Computed values

According to HSE06 hybrid DFT, ScNaS2O8 in No. 12 has an E_onset (α = 10 μm⁻¹) of 6.683 eV, a reflectivity at 589 nm of 5.380 %, a refractive index at a wavelength of 589 nm of 1.604, an optical constant k at λ = 589 nm of 0.000, a refractive index at a wavelength of 193 nm of 1.946 and an optical constant k at λ = 193 nm of 0.035. In the lab, ScNaS2O8 (β) shows a refractive index of 1.569 (single crystal, at 589 nm, greatest principal value).
According to HSE03, Ga4AlN2Sb3 in No. 160 has a computed VBM–CBM gap of 0.00 eV.
According to HSE06 hybrid DFT, NaMg2AlSeS3 in No. 8 ((010) in-plane biaxial strain of +2%) has an electron band mass of 0.27 m_e.
At the RS-DDH level, Cs2InF5 in P4/mmm (-0.75% biaxial strain in the (001) plane) shows a computed minimum direct band gap of 9.801 eV.
At the MACE-MPA-0 (machine-learned potential) level, Pb3Hg2Se2Te3 in No. 71 (remark: without LO-TO splitting) shows a highest optical phonon frequency at Γ of 127 cm⁻¹.
At the PET-OMat-S (machine-learned potential) level, ordered Hf0.8Zr0.2Mn in No. 123 shows a V/N of 16.0 Å3/atom.
According to MACE-MPA-0 (machine-learned potential), Pb2CdS2Se in Imm2 has a V/N of 26.1 Å3/atom.
According to SevenNet-0 (machine-learned potential), Sr2FePtO6 in No. 148 (remark: without LO-TO splitting) has a highest optical phonon frequency at Γ of 658 cm⁻¹.